DFT results

Within DFT-r2SCAN, a neutral Se interstitial in Sc2Se3 [C2/c] (30-atom cell) is found to have a largest displacement of a host atom of 1.153 Å.
A neutral O interstitial defect (O_{i}) in Cu3ZnTe4 [P-43m] (simulation box of 32 atoms) was studied in DFT-r2SCAN, where its largest displacement of a host atom equals 0.593 Å.
Within DFT-r2SCAN, a neutral Sr-on-Sb antisite defect (SrSb) in Sr2SbSnAs [P-1] (simulation box of 30 atoms) is found to have a largest displacement of a host atom of 1.029 Å.
A neutral O vacancy in NaNiO6I [P312] (27-atom cell) was studied in DFT-r2SCAN, where its largest displacement of a host atom equals 0.165 Å.
Neutral interstitial Rb (Rb_{i}) in RbScFeCl6 [P312] (simulation box of 27 atoms) was studied in DFT-r2SCAN, where its largest displacement of a host atom equals 0.337 Å.
Neutral interstitial C (C_{i}) in CaCO3 (calcium carbonate) [P-1] (simulation box of 30 atoms) was studied in DFT-r2SCAN, where its largest displacement of a host atom equals 0.699 Å.
Neutral interstitial O (O_{i}) in Cs3SO4F [P-43m] (simulation box of 36 atoms) was studied in DFT-r2SCAN, where its largest displacement of a host atom equals 0.477 Å.
A neutral vacant Ag site (VAg) (12-fold site) in CaAg4P2 [Cmmm] (simulation box of 35 atoms) was studied in DFT-PBEsol, where its largest displacement of a host atom equals 0.127 Å.
Neutral interstitial Sr (Sr_{i}) in Sr3LaPd4 [P4/mmm] (simulation box of 32 atoms) was studied in DFT-r2SCAN, where its largest displacement of a host atom equals 1.390 Å.
Within DFT-r2SCAN, neutral interstitial Sn (Sn_{i}) in Pb3SnS4 [R-3m] (simulation box of 32 atoms) is found to have a largest displacement of a host atom of 1.367 Å.
A neutral vacant Mo site (VMo) (14-fold site) in Mo2N (dimolybdenum nitride) [Pmmn] (simulation box of 24 atoms) was studied in DFT-r2SCAN, where its largest displacement of a host atom equals 0.087 Å.
Within DFT-r2SCAN, a neutral O vacancy (7-fold site) in K2PdO2 [Cmc21] (30-atom cell) is found to have a largest displacement of a host atom of 0.133 Å.
Within DFT-r2SCAN, neutral interstitial Cu (Cu_{i}) in CuAlSnSe4 [Imma] (simulation box of 28 atoms) is found to have a largest displacement of a host atom of 0.089 Å.
Neutral interstitial Cu (Cu_{i}) in Cu4TlS3 [P4/mmm] (simulation box of 32 atoms) was studied in DFT-r2SCAN (remark: doubtful: the result may have an error that comes from the set-up or the analysis), where its largest displacement of a host atom equals 1.655 Å.
Within DFT-r2SCAN, a neutral He interstitial in NaAlAsO4F [C2/c] (32-atom cell) is found to have a largest displacement of a host atom of 0.426 Å.
Neutral interstitial Cs (Cs_{i}) in CsTiTe2 [C2/c] (simulation box of 32 atoms) was studied in DFT-r2SCAN, where its largest displacement of a host atom equals 1.162 Å.
Within DFT-r2SCAN, a neutral F interstitial defect (F_{i}) in RbInP [C2/m] (simulation box of 36 atoms) is found to have a largest displacement of a host atom of 0.222 Å.
A neutral C interstitial in LaRh6Se8 [R-3] (30-atom cell) was studied in DFT-r2SCAN, where its largest displacement of a host atom equals 1.112 Å.
A neutral He interstitial defect (He_{i}) in ZrTaMo14 [Cmmm] (simulation box of 32 atoms) was studied in DFT-r2SCAN, where its largest displacement of a host atom equals 0.141 Å.
Within DFT-r2SCAN, a neutral vacant Si site (VSi) (site 1 of 3) in Si3CGe2 [Cm] (simulation box of 36 atoms) is found to have a largest displacement of a host atom of 0.442 Å.
Neutral interstitial Sr (Sr_{i}) in ordered Sr2NBr0.5I0.5 [R-3m] (simulation box of 32 atoms) was studied in DFT-r2SCAN, where its largest displacement of a host atom equals 0.355 Å.
Neutral interstitial Al (Al_{i}) in GaAl7N7As [Pm] (simulation box of 32 atoms) was studied in DFT-r2SCAN, where its largest displacement of a host atom equals 0.677 Å.
Within DFT-r2SCAN, neutral interstitial La (La_{i}) in LaNi3Cu2 [P6/mmm] (simulation box of 36 atoms) is found to have a largest displacement of a host atom of 1.115 Å.
A neutral Rb interstitial in RbSnCl2I [P-1] (30-atom cell) was studied in DFT-HSE06, where its largest displacement of a host atom equals 0.885 Å.